Computed values

r2SCAN+rVV10 predicts that a single Pt adatom at a triangular-microfacet step edge (B step) on the (0001) face of Ru (remark: this method missed its lab check on barriers; the program warned about an electronic state; the slab's magnetism may be an artefact) has a diffusion barrier for hops on the terrace above the step of 0.346 eV, an energy barrier for an adatom at the upper step edge to hop down to the lower terrace of 0.407 eV, a ΔEES for the hopping mechanism, ETS(descent) − ETS(terrace) of 0.128 eV, an Eex for descent of the step (from the upper edge) of 0.744 eV and an excess energy of the exchange-descent transition state over the terrace-diffusion transition state of 0.465 eV. RPBE predicts that a single Mg adatom at a close-packed step of Al(100) (remark: the same calculation in r2SCAN+rVV10 missed its lab check on barriers) has a diffusion barrier for hops on the terrace above the step of 0.393 eV, an Ed for hopping along the lower side of the step edge of 0.187 eV, an energy barrier for an adatom at the upper step edge to hop down to the lower terrace of 0.497 eV, a ΔEES for the hopping mechanism, ETS(descent) − ETS(terrace) of 0.095 eV, an Eex for descent of the step (from the upper edge) of 0.426 eV and an excess energy of the exchange-descent transition state over the terrace-diffusion transition state of 0.024 eV.